Computed values

When ordered In$_2$SSe$_{1.5}$Te$_{0.5}$ (space group Pm) (at a pressure of 1.5 GPa) is calculated with HSE06+D3(BJ), the theoretical E$_{gap}$ is 0.48 eV.
When Ag$_2$Sn$_3$ (space group P6$_3$/mmc) is calculated with optB88-vdW, the density of states N(E) averaged over approximately E$_F$ ± 0.2 eV is 0.446 states/eV per atom.
We ran PET-OMat-S (machine-learned potential) on Mn2Rh3As (space group P-3m1) and found that its formation energy from the elements is -0.26 eV atom⁻¹.
When Na$_2$IrF$_6$ (space group P$\bar{3}$1m) (at a pressure of 2.5 GPa) is calculated with DFT-HSE06, the max. atomic spin moment m$_s$ is 0.629 Bohr magnetons.
When ZnInPSe (space group R3m) is calculated with N12, the hole conductivity effective mass (directional harmonic mean) is 0.212 m₀, the G$_{VRH}$ is 31.56 GPa, the isotropic Young's modulus in the Voigt–Reuss–Hill (VRH) scheme is 81.51 GPa, the C$_{11}$ is 115.3 GPa and the C$_{12}$ is 44.07 GPa.
When SrPdO$_3$ (space group P6$_3$/mmc) is calculated with DFT-PBEsol, the volume per atom is 13.3 Å^3/atom.
We ran HISS on ScPt$_5$As (space group P4/mmm) and found that its density of states N(E) averaged over approximately E$_F$ ± 0.2 eV is 0.106 states/eV per atom.
When Ti$_3$Ag$_2$Al (space group P4/mmm) is calculated with DFT-HSE06 (remark: without LO-TO splitting), the highest phonon wavenumber at q = 0 (without LO–TO splitting) is 318 cm-1.
We ran OFR2 on Ni3Ag2In (space group C2) (at 10 GPa) and found that its density of states N(E) averaged over approximately E$_F$ ± 0.2 eV is 0.754 states/eV per atom.
When ordered Ga$_{0.5}$Al$_{0.5}$Se (space group P$\bar{6}$m2) is calculated with HSE06+D3, the volume per atom is 25.2 Å^3/atom.
When Ba$_2$PdNiSb$_2$ (space group P$\bar{6}$m2) ((0001) biaxial strain, ε = +2.4%) is calculated with DFT-HSE06, the theoretical E$_{gap}$ is 0.00 eV.
When Co$_2$Ni$_3$Pt$_3$Al$_4$ (space group Pm) (at a pressure of 15 GPa) is calculated with DFT-r2SCAN, the volume per atom is 12.0 Å^3/atom.
We ran DFT-PBEsol on MnIr$_2$Sn (space group Fm$\bar{3}$m) (at the lattice parameters of MnIr$_2$Ga) and found that its density of states N(E) averaged over approximately E$_F$ ± 0.2 eV is 0.669 states/eV per atom, its average Fermi velocity is 2.952 10⁵ m/s, its DOS spin polarization near E$_F$ is -22.92 %, its C$_{11}$ is 275.3 GPa, its C$_{12}$ is 454.1 GPa and its C$_{44}$ is 183.7 GPa.
We ran r²SCAN+D3(BJ) on C$_{10}$H$_6$I$_2$N$_2$O$_4$ (space group P$\bar{1}$) and found that its electron effective mass is 4.69 m₀.
We ran DFT-r2SCAN on Co$_6$Sn$_5$Al (space group Cmmm) ((010) biaxial strain, ε = +2.4%) and found that its magnetic moment is 0.45 Bohr magnetons per atom.
When PbCd$_2$STe$_2$ (space group Imm2) ((001) biaxial strain, ε = +0.5%) is calculated with DFT-HSE06, the lattice constant a is 4.511 angstrom, the unit cell dimension b is 4.787 angstrom, the unit cell dimension c is 19.69 angstrom, the crystallographic density D$_x$ is 5.619 g/cm³, the mean nearest-neighbour (NN) spacing is 2.764 angstrom and the smallest first-neighbour distance of tellurium is 2.821 angstrom.
We ran DFT-r2SCAN on RuCoNi$_2$ (space group Imm2) (+0.75% uniaxial strain parallel to [001]) and found that its magnetic moment is 1.01 Bohr magnetons per atom.
We ran DFT-r2SCAN on KBrF$_6$ (space group R$\bar{3}$m) (remark: doubtful: the cell is unstable against strain in DFT) and found that its C$_{11}$ is 36.52 GPa, its C$_{12}$ is 14.62 GPa, its C$_{13}$ is 7.82 GPa, its C$_{33}$ is 39.71 GPa and its C$_{44}$ is -4.28 GPa.
When VPt3Se6Te2 (space group P3m1) (+2% uniaxial strain along [11-20]) is calculated with sX-LDA, the magnetic moment is 0.14 Bohr magnetons per atom.
We ran DFT-PBEsol on Na$_2$SrSe$_2$ (space group P$\bar{3}$m1) and found that its frequency of the lowest Γ-point optical mode (negative values denote imaginary frequencies) is 90.57 cm-1, its average ε$_∞$ is 4.547, its polarization-averaged long-wavelength refractive index is 2.132 and its birefringence (n$_e$ − n$_o$) is -0.034.
We ran optB86b-vdW on Pt$_5$S (space group C2/m) and found that its density of states N(E) averaged over approximately E$_F$ ± 0.2 eV is 0.832 states/eV per atom.
We ran DFT-HSE06 on Pd$_3$InSn$_2$ (space group P6/mmm) (ordering with P6/mmm symmetry, 60% of pairs unlike) and found that its density of states N(E) averaged over approximately E$_F$ ± 0.4 eV is 0.234 states/eV per atom.
We ran DFT-r2SCAN on Ni$_3$HgAlGa (space group Pmmm) and found that its density of states N(E) averaged over approximately E$_F$ ± 0.4 eV is 0.457 states/eV per atom.
When VNbFe$_4$ (space group F$\bar{4}$3m) (at the lattice parameters of VReFe$_4$) is calculated with DFT-PBEsol (remark: doubtful), the C$_{44}$ is 144.0 GPa, the max. atomic spin moment m$_s$ is 0.724 Bohr magnetons, the Poisson's ratio ν$_H$ in the Hill approximation is 0.305, the polycrystalline longitudinal sound velocity is 7.273 km s⁻¹, the transverse acoustic velocity v$_T$ in polycrystalline form is 3.851 km s⁻¹ and the Debye characteristic temperature from elastic data is 570.9 K.
When Cs$_2$Ag$_2$ZrSe$_4$ (space group C222) (ordering with C222 symmetry, 50% of pairs unlike) is calculated with PET-MAD-S 1.6+D3(BJ) (machine-learned potential), the energy per atom referenced to the C222-ordered phase with 100% unlike pairs is 29.19 meV per atom.
We ran r²SCAN+rVV10 on Sc$_2$CdGeO$_5$ (space group P3m1) and found that its formation energy from the elements is -2.48 eV atom⁻¹.
We ran LDA (VWN) on Sn2HgSeTe2 (space group Imm2) and found that its theoretical E$_{gap}$ is 0.00 eV.
When Ta6Mo (space group I4/mmm) is calculated with PBEsol+DMFT, the largest screened d-shell local moment in the paramagnetic phase is 0.099 Bohr magnetons, the largest instantaneous d-shell moment m$_{inst}$ is 1.724 Bohr magnetons and the quasiparticle mass renormalisation is 1.015.
When Li2Ti7Nb6O30 (space group P3) (-3% uniaxial strain along [1-100]) is calculated with DFT-r2SCAN, the strain energy is 5.274 meV per atom and the uniaxial stress σ (positive in tension) is -4.870 GPa.
We ran MACE-MPA-0 (machine-learned potential) on WPS$_5$ (space group C2/c) and found that its formation energy from the elements is -0.16 eV atom⁻¹.
We ran GW (G₀W₀@HSE06) on C$_{10}$H$_6$O$_6$ (space group C2/c) (at a pressure of 0.5 GPa) and found that its theoretical E$_g$^dir is 5.016 eV.
When In$_2$Te$_5$ (space group Cmc2$_1$) is calculated with MGGAC, the theoretical E$_g$^dir is 1.587 eV.